First-principles data

Crystal	Space group	Case	Theory	Remark	Result
[SbF₅(OH)]⁻(aq)	-	geometry: octahedral, multiplicity: 1	B3LYP-D4/C-PCM with no outer waters	-	O-H bond distance (most positive H) 0.974 Å; vibrational zero-point energy 60.8 kJ/mol; coordination number of the Sb center 6
pristine Ru(0001)	-	inhibitor layer of ethanethiol (bound by EtSH → C2H5S* + ½ H2), supercell area 1.57 nm², surface density 0.6 molecules per nm²	r2SCAN+rVV10	-	average length of the S–Ru bonds anchoring the molecules to the surface 2.29 Å; average Bader charge on each molecule's largest adsorbed fragment -0.24 e; change in surface dipole moment per simulation cell from the uninhibited surface (positive when its positive end faces outward) 0.53 e Å
decomposition of adsorbed WO(N(CH₃)₂) to adsorbed W(N(CH₃)₂) and adsorbed O on W(110)	-	-	rev-vdW-DF2	this method puts whole depositions too far uphill	reaction energy at infinite separation of the adsorbed species 0.39 eV
monoclinic ZrO₂	P2₁/c	C interstitial, charge -1, spin 1/2, about C1 symmetry, nucleus: O with 3 Zr at 2.04 to 2.16 Å, 2.67 Å from the atom with the most spin	hybrid DFT (HSE06)	this charge is never the stable one	isotropic hyperfine interaction with the oxygen-17 nucleus -12.5 MHz; A_dip(¹⁷O) (A∥ = A_iso + 2A_dip) -5.17 MHz; electric quadrupole interaction constant eQV_zz/h of O-17 0.89 MHz; electric field gradient asymmetry parameter 0.83; Voronoi spin population of the atom 0.033 electrons; s-projected spin magnetization within the atom's PAW sphere 0.002 electrons
*AlI₂ → *AlI + *I over Mo(321)	-	-	harmonic transition-state theory on RPBE//rev-vdW-DF2	no saddle, as the path falls straight to the products	log10 of the reverse rate constant in s⁻¹ at 300 °C, per site at unit coverages -0.8
the gas-phase reaction Zn(C2H5)(dmap) → Zn(dmap) + C2H5	-	dmap: 1-dimethylamino-2-propoxide	rev-vdW-DF2//PBE0-D3(BJ)	not checked against measurements	reaction enthalpy ΔrH at T = 298 K 272.7 kJ/mol
gaseous Mo(cod)	-	name: (1,5-cyclooctadiene)molybdenum	ωB97M-V//ωB97X-D3(BJ)	a ground state's spin is unsure	cation relaxation energy (E_relaxed − E_neutral geometry) -0.17 eV
ZnInGaO₄	R3m	Al on the In site, ordered cell, neutral defect	DFT-PBEsol	its small supercell probably lowers the symmetry	minimum principal value of the onsite force-constant tensor Φii of the aluminum atom 10.3 eV/Å²; on-site force constant of Al along the intermediate principal axis 13.8 eV/Å²; on-site spring constant k_max of aluminum in the direction of greatest stiffness 13.9 eV/Å²